Calculated properties

Within r2SCAN+rVV10, monoclinic Si₄H₈N₂S₂ [C2/c] (under biaxial strain of -3% in the (100) plane) is found to have an average volume per atom of 13.2 A^3/atom.

Within SevenNet-0 (machine-learned potential), cubic Y₆LuGaO [F4̄3m] is found to have an average volume per atom of 27.4 A^3/atom.

Within r2SCAN, beta-MoGe2 [I4/mmm] is found to have an E_f of -0.10 eV/atom.

Li2ZnGeS4 [I-42m] was studied in PBEsol (remark: doubtful), where its hole effective mass (harmonic mean over directions) equals 1.310 m0.